First-principles data

Rh(acac)(CO)₂ on the Rh(211) surface with a preadsorbed H coverage of 11.2 nm⁻², 1.78 nm² cell, acac: acetylacetonate by rev-vdW-DF2 (remark: this method missed its lab check on clean surfaces; an adsorbed state may be short-lived) → change in adsorption energy relative to the clean surface (positive = weaker binding) 1.11 eV
adsorbed N₂O on Ir(111) (cyclopentadienyl precoverage 1.9 nm⁻²), 1.61 nm² cell by r2SCAN+rVV10//rev-vdW-DF2 (remark: the same calculation in rev-vdW-DF2 missed its lab check on clean surfaces; the layer rearranges into a lower form than its reference; the clean surface's cell may differ in width) → change in adsorption energy relative to the clean surface (positive = weaker binding) -0.29 eV
RuO4 adsorbed on Ru(10-15) precovered with 8.9 NH per nm², 1.35 nm² cell by r2SCAN+rVV10//rev-vdW-DF2 (remark: the same calculation in rev-vdW-DF2 missed its lab check on clean surfaces; the layer rearranges into a higher form than its reference, and a lower one may exist; it may split as it lands) → change in adsorption energy relative to the clean surface (positive = weaker binding) 2.18 eV
Si₃H₈ on Ni/Si-terminated NiSi(111) with 1.7 preadsorbed CH₂CHCH₂ per nm², 1.16 nm² cell by r2SCAN+rVV10//rev-vdW-DF2 (remark: the same calculation in rev-vdW-DF2 missed its lab check on clean surfaces; an adsorbed state may be short-lived) → change in adsorption energy relative to the clean surface (positive = weaker binding) 0.02 eV
Si2H6 adsorbed on Si-terminated Mo3Si(110) precovered with 14.8 F per nm², 1.35 nm² cell by optB88-vdW//rev-vdW-DF2 (remark: the same calculation in rev-vdW-DF2 missed its lab check on clean surfaces; the surface itself rearranges; the layer rearranges into a lower form than its reference; it may split as it lands; an adsorbate has partly split; may include a further rebuilding of the surface; it binds differently on the clean surface) → change in adsorption energy relative to the clean surface (positive = weaker binding) 1.09 eV
Mo(C6H6)(CO)3 adsorbed on Mo(110) precovered with 9.1 CO per nm², 1.75 nm² cell by rev-vdW-DF2 (remark: this method missed its lab check on clean surfaces; it may split as it lands) → change in adsorption energy relative to the clean surface (positive = weaker binding) 0.55 eV
Ti(N(CH3)2)3Cp adsorbed on Si-terminated C54-TiSi2(111) precovered with 4.4 I per nm², 1.82 nm² cell by rev-vdW-DF2 (remark: this method missed its lab check on clean surfaces; it binds differently on the clean surface) → change in adsorption energy relative to the clean surface (positive = weaker binding) 0.66 eV
AlH3(N(CH3)3) adsorbed on Al/Ni-terminated NiAl(110) precovered with 3.0 (EtCp) per nm², 1.64 nm² cell by optB88-vdW//rev-vdW-DF2 (remark: the same calculation in rev-vdW-DF2 missed its lab check on clean surfaces; the clean surface's cell may differ in width) → change in adsorption energy relative to the clean surface (positive = weaker binding) 0.67 eV
Si atom on Ni-terminated δ-Ni₂Si(100) with axes b < a < c and a PF₃ precoverage of 2.9 nm⁻², 1.05 nm² cell by optB88-vdW//rev-vdW-DF2 (remark: the same calculation in rev-vdW-DF2 missed its lab check on clean surfaces; the surface itself rearranges) → change in adsorption energy relative to the clean surface (positive = weaker binding) 0.16 eV
WF₆* on CH₃-precovered Si-terminated t-WSi₂(112) (4.8 CH₃ per nm²), 1.24 nm² cell by rev-vdW-DF2 (remark: this method missed its lab check on clean surfaces; it binds differently on the clean surface) → change in adsorption energy relative to the clean surface (positive = weaker binding) 0.49 eV
SiH₃N(CH₃)₂/iPr-amd-covered CoSi₂(111) (Si-terminated, 1.3 iPr-amd/nm²), 1.49 nm² cell, iPr-amd: N,N'-diisopropylacetamidinate by r2SCAN+rVV10//rev-vdW-DF2 (remark: the same calculation in rev-vdW-DF2 missed its lab check on clean surfaces; it may split as it lands; the clean surface's cell may differ in width) → change in adsorption energy relative to the clean surface (positive = weaker binding) 0.69 eV